Simulation summary

formula	symmetry	method	result
triclinic Na₂Ce₂TiSiO₆(CO₃)₂	P-1, #2	r²SCAN+U	energy above the convex hull 0.0 meV atom⁻¹; volumetric mass density 4.23 g/cc
triclinic C₁₅H₁₇ClN₂	P-1, #2	r²SCAN+rVV10 shifted to the HSE06 gap	long-wavelength index of refraction 1.73; optical permittivity ε_opt 2.99; refractive index at a wavelength of 589 nm 1.76; long-wavelength birefringence 0.190; Δn at 589 nm 0.218; Abbe no. 30
monoclinic Ba₂AlSn₃	Cm, #8	r²SCAN	reflectance at a wavelength of 450 nm 47 %; reflectance at a wavelength of 550 nm 44 %; reflectance at a wavelength of 633 nm 44 %; reflectance at a wavelength of 650 nm 45 %
tetragonal thallium tetrafluoroaluminate	I4/mcm, #140	r²SCAN	CBM effective mass 0.56 m₀
monoclinic LaRuSn₂	P2₁/m, #11	r²SCAN	unscreened Drude ħω_p 3.01 eV; minimum unscreened ħω_p over polarizations 2.34 eV; position of the lowest plasmon resonance 14.03 eV; solar absorptance at zero transmittance 51 %; visible transmittance T_vis at a film thickness of 10 nm 28 %; hyperbolic spectral bandwidth Δ(ħω) 0.00 eV
monoclinic C₁₅H₂₀Cl₂NRh	P2₁/m, #11	HSE06	calculated minimum direct energy gap 3.77 eV; calculated band gap including spin-orbit coupling 3.74 eV
C7H9NOS	P21/c	r²SCAN+rVV10	C 2p electron count per atom (filled states) 2.9; barycentre of the filled part of the C 2p band referenced to the valence band edge E_v -4.56 eV; H 1s electron count per atom (filled states) 0.6; barycentre of the filled part of the H 1s band referenced to the valence band edge E_v -5.62 eV; O 2p electron count per atom (filled states) 4.8; barycentre of the filled part of the O 2p band referenced to the valence band edge E_v -2.85 eV
tetragonal Ca₂MgRh₅Si₂	P4/mbm, #127	r²SCAN	Drude plasma energy ħΩ_p 3.48 eV; Fermi-surface rms average of v_F 4.39 ×10⁵ m/s; ρ_0 × λ 18.9 ×10⁻¹⁶ Ω m²; ω_p,min 2.85 eV; largest principal value of ω_p 4.48 eV; resistivity × MFP along the best axis 11.0 ×10⁻¹⁶ Ω m²
HfNbAl6	P4/mmm	r²SCAN	zz component of the Hf electric-field-gradient tensor in its principal axis system -10.0 ×10²¹ V/m²; quadrupole asymmetry parameter for hafnium 0.00; magnitude of e²qQ/h at the Hf site 818 MHz; highest nuclear quadrupole resonance frequency of hafnium 175 MHz; zz component of the Nb electric-field-gradient tensor in its principal axis system -8.89 ×10²¹ V/m²; quadrupole asymmetry parameter for niobium 0.00
Sc3SiSe	P21/m	r²SCAN	formation energy from the elements -1.1 eV/atom
V2O3F3	P1	r²SCAN+U	K_0 29 GPa
orthorhombic ScHf₃Ru₄	Pmmm, #47	r²SCAN	lightness in the CIE L*a*b* color space 76; a* 3; CIELAB b* 5; CIELAB chroma C* 6